compound & case & functional & remark & C 1s core-electron binding energy (CEBE) from the adsorbate-free substrate's vacuum level on a scale anchored to one measured line [eV] \\
\hline
(101) face of alpha-cristobalite SiO$_{2}$ carrying 4.9 hydroxyls per square nanometre as single silanols & C atom (in C7H11HfN; bonded to 3 H and N; one of 2 alike) of the adsorbed product of the step O-Hf(C5H5)(NMe2)2* + H → O-Hf(C5H5)(NMe2)* + HNMe2 (earlier: HfCp(NMe2)3 binds at O-H and loses NMe2 as HNMe2), adsorption density 0.61 nm⁻² & PBEsol ΔSCF on r2SCAN+rVV10 geometries & its lab check passed, but had no case like this; the product may have lower forms & 290.42 \\